Compound & Space group & Case & Method & Remark & Result \\
\hline
bixbyite yttrium(III) oxide & - & Ge-for-Y substitution complexed with a Ge-for-Y substitution, charge -1, spin 1/2, on the Y site with 6 O at a mean 2.28 Å and the Y site with 6 O at a mean 2.28 Å, about C1 symmetry, nucleus: O with 3 Y at 2.17 to 2.21 Å, 2.75 Å from the atom with the most spin & PBEsol on HSE06 geometries & this charge is never the stable one & ¹⁷O isotropic hyperfine coupling constant -13.8 MHz; ¹⁷O anisotropic hfi parameter (A∥ − a)/2 -4.69 MHz; electric quadrupole interaction constant eQV_zz/h of O-17 0.91 MHz; spin density integrated over the atom's Voronoi cell 0.036 electrons \\
reaction NiCp(NO)* → Ni(cyclo[CCHCHCHCH])(NO)* + H* on Ni-terminated δ-Ni2Si(100) (axes b < a < c) precovered with 3.8 Cl per nm² & - & lateral cell area: 1.05 nm² & harmonic transition-state theory on RPBE//rev-vdW-DF2 & the layer rearranges into a higher form than its reference, and a lower one may exist; no saddle was found on the path; may be too fast, as any rise to the separated fragments isn't counted & log10 of the probability of reaction per impinging gas molecule at 300 °C, provided the layer does not block it -13.0 \\
gaseous Ru(acac)2(cod) & - & name: bis(acetylacetonato)(1,5-cyclooctadiene)ruthenium & ωB97M-V without VV10//ωB97X-D3(BJ) & - & dipole moment μ 0.78 D \\
ferroelectric o-phase (Pca21) Hf0.5Zr0.5O2 (001) layer between two grounded O-terminated IrO2 (100) contacts & - & 8 cation planes thick, ordered alloy, rutile IrO2 strained to fit the film, abrupt single-domain model, polarization counted from cubic fluorite, with 1/2 O added for each outermost cation at its top interface, polarized toward the top interface, reached by spontaneous reversal from the opposite polarity & r2SCAN+rVV10 & not checked against measurements & electric field in the film perpendicular to the interfaces (positive in the polarisation direction) -5.8 MV/cm \\
surface step CCHCH2CHCCHCHC* + O* → CCHCHCHCCHCHC* + OH* on the (111) face of platinum & - & - & rev-vdW-DF2 & - & d(C–H) at the transition state for the bond being cleaved 1.22 angstrom; H–O distance in the transition state, forming bond 1.43 angstrom; rigid-slab imaginary frequency at the first-order saddle point, given as a positive number 656 cm^-1; q_Bader(ads) at the TS -0.80 e; change in forward activation energy on including zero-point energy -0.13 eV \\
the reaction CH3CH(CH2)NC(CH3)NC(CH3)CH3* → CH3C(CH3)NC(CH3)NCH(CH2)CH2* + H* on Al-terminated NiAl(100) & - & - & optB88-vdW//rev-vdW-DF2 & not checked against measurements & reaction energy for separately adsorbed reactants and products -0.60 eV \\
surface step Si3H8(ads) → SiH3SiH2(ads) + SiH3(ads) on Ni/Si-terminated NiSi(111) with a preadsorbed acac coverage of 1.9 nm⁻² & - & 1.54 nm² cell, acac: acetylacetonate & RPBE//rev-vdW-DF2 & the surface itself rearranges; only an estimate, as no saddle converged; the clean surface's cell may differ in width & ΔΔE_TS (covered − clean, each vs. gas phase) 0.91 eV \\
SiMeCl3 adsorbed on bare monoclinic ZrO2(-111) & - & coverage 0.75 per nm², intact & HSE06-D3//r2SCAN+rVV10 & not checked against measurements; at best metastable, as a reacted form is lower in r2SCAN+rVV10 & electronic adsorption energy ΔE_ads, exothermic negative -1.75 eV \\
α-aluminium oxide & - & Pt-for-Al substitution, charge 0, spin 1/2, about C1 symmetry, nucleus: Pt with 6 O at 2.00 to 2.19 Å, part of the defect and with the most spin & PBEsol on HSE06 geometries & transition-metal guests' couplings missed their lab check; the orbital term is left out, and may be large & axial hyperfine parameter b for platinum-195 (defined by A∥ = a + 2b) 273 MHz \\
interstitial O near the interface of SiO2 on 4H-SiC(11-20) & - & 7.4 Å into the 4H-SiC from interface 2, bonded to 1 C + 1 Si at charge 0, bonded to 4 Si at charge -2 & HSE06 hybrid DFT & one site in one model; one charge is only metastable; this method missed its lab check & E(0/-1) − E_V in terms of the 4H-SiC valence band edge 3.52 eV; 0/-1 transition level below the CBM of 4H-SiC -0.38 eV; Fermi level above the amorphous SiO2 VBM at which charge states 0 and -1 have equal formation energy 5.65 eV; thermodynamic transition level (0/-1), energy below the conduction band minimum of amorphous SiO2 1.82 eV \\
cubic diamond (carbon) & - & native C interstitial complexed with a native C interstitial, charge 0, C1 symmetry, further mode above the host's phonon bands: the 3rd highest of 8 calculated, largest on a C with 4 C as neighbours & r2SCAN meta-GGA & the defect has a further local mode, which wasn't calculated & wave number within the harmonic approximation 1467 cm^-1 \\
reaction [Pb(CH2N5)(H2O)4]⁺(aq) ⇌ [Pb(CH2N5)(OH)(H2O)3](aq) + H⁺(aq) & - & ligand, in any protonation state: 5-aminotetrazolate & PBE0-D3(BJ)/SMD//B3LYP-D4 with 12 explicit outer waters & the same calculation in ωB97M-V/SMD missed its lab check; the method's mean absolute error on like measurements is 2.2 log units & pKa value at 25 °C 6.5 \\
the reaction CH3OH* → CH2OH* + H* on Ru(10-15) precovered with 1.2 dmpd per nm² & - & 1.69 nm² cell, dmpd: 2,4-dimethylpentadienyl & harmonic transition-state theory on rev-vdW-DF2 & this method missed its lab check on clean surfaces' barriers & log10 of the forward rate coefficient in s⁻¹ at 200 °C 7.8; log10 of the forward rate coefficient in s⁻¹ at 300 °C 8.5; log10 of the forward rate coefficient in s⁻¹ at 400 °C 9.0; log10 k_b (s⁻¹ per site, unit coverages) at 300 °C 5.2 \\
a single Au adatom on Si(111), with one Cl on each top Si atom & - & - & DFT (PBEsol) & the same calculation in r2SCAN+rVV10 missed its lab check on metal adatoms; the adatom is metastable, as it's lower once it enters or rearranges the surface & ΔE_ads from the free atom (negative = exothermic) -1.352 eV \\
ruthenium monosilicide & #221 & He at a vacancy trap on the Si sublattice, He with 8 Ru and 6 Si neighbors & r2SCAN meta-GGA & - & shortest helium-ruthenium distance 2.60 angstrom; shortest helium-silicon distance 2.84 angstrom; off-centre distance of helium from the closest ideal silicon site (vacated) 0.00 angstrom \\
wurtzite-phase Al0.67Sc0.33N(0001) layer between two molybdenum (110) contacts held at the same potential & - & 8 cation planes thick, ordered alloy with zigzag chains of the rarer cation, bcc Mo strained to fit the film, abrupt single-domain model, with Pt in place of the metal of the electrode's first plane at its top interface & TASK on r2SCAN+rVV10 geometries & not checked against measurements; an electrode reconstructed; such voltages were far off in lab checks, mostly with the wrong sign & built-in potential difference at zero D field (electron SBH, top minus bottom) 0.67 V \\
protolytic elimination of CH3OH from Hf(CH3O)(OH)3 + H2O to form Hf(OH)4 in the gas phase & - & - & transition-state theory with Eckart tunneling on r2SCAN-D4//ωB97X-D3(BJ) & the same calculation in ωB97M-V missed its lab check on rates; overstated, as the saddle lies below the reactants & log10 of the high-pressure-limit rate constant (cm³ molecule⁻¹ s⁻¹) at 100 °C -12.0; log10 of the high-pressure-limit rate constant (cm³ molecule⁻¹ s⁻¹) at 200 °C -12.5; log10 of the high-pressure-limit rate constant (cm³ molecule⁻¹ s⁻¹) at 300 °C -12.8; log10 of the high-pressure-limit rate constant (cm³ molecule⁻¹ s⁻¹) at 400 °C -12.9 \\
zinc-blende indium(III) phosphide & - & Cd-for-In substitution complexed with a C-for-P substitution, charge -1, spin 1/2, about C3v symmetry, nucleus: In with 4 P at 2.55 to 2.57 Å, 6.57 Å from the atom with the most spin, mean of 3 alike & HSE06 hybrid DFT & - & spin density integrated over the atom's Voronoi cell 0.005 electrons; s-projected spin magnetization within the atom's PAW sphere 0.001 electrons; l = 1 component of the spin population in the atom's PAW sphere 0.005 electrons; d-projected spin magnetization within the atom's PAW sphere 0.001 electrons \\
InAlP2 (P-4m2) with Mg on 6.25% of the In sites (6.8×10²⁰ cm⁻³) & - & ordered alloy, periodic array of neutral dopants, at the undoped r2SCAN lattice, no spin-orbit coupling & HSE06 on r2SCAN geometries & this method missed its lab check & calculated doping-induced change in the separation of the host-like conduction and valence band edges -0.016 eV \\
fluorinated hexagonal La2O3(0001), with 15.0 F per nm² & - & band of the symmetric La-F stretch of F bonded to two La (mixed with the antisymmetric La-F stretch of F bonded to four La; antisymmetric La-F stretch of F bonded to three La; one mode per cell), 1.2 nm² cell & DFT (PBEsol) & such values missed their lab check in r2SCAN+rVV10; one of several forms of this termination; less sure, as it couples to atoms that were held & wave number (harmonic) 338 cm^-1 \\
gaseous TeCl(NHtBu)⁺ & - & doublet, cation of: (tert-butylamido)chlorotellurium & ωB97X-D3(BJ) & the ion is at best metastable & tellurium–chlorine distance 2.262 angstrom; tellurium–nitrogen distance 1.929 angstrom; θ(Cl–Te–N) 95 degrees \\
GeSi3 & #115 & Rh-for-Si substitution, ordered alloy, 1c site with 4 Si nearest neighbors at an average distance of 2.36 Å & DD-RSH-CAM & less sure for a partly filled d or f shell; a charge may not be stable; this method missed its lab check & transition level ε(0/1−) measured down from the CBM 0.22 eV \\
Re & P63/mmc & Nb migration by the vacancy mechanism, on Re's site, paired with a vacancy of Re & PBEsol on r2SCAN geometries & the same calculation in r2SCAN missed its lab check on differences between solutes & Q with thermal equilibrium vacancies 4.91 eV; activation energy of diffusion at a fixed vacancy concentration 1.42 eV \\
RuAl & Pm-3m & In migration by the vacancy mechanism, on Ru's site, paired with a vacancy of Ru & optB86b-vdW on r2SCAN geometries & the same calculation in r2SCAN missed its lab check; an upper bound & activation energy of diffusion at a fixed vacancy concentration 2.14 eV \\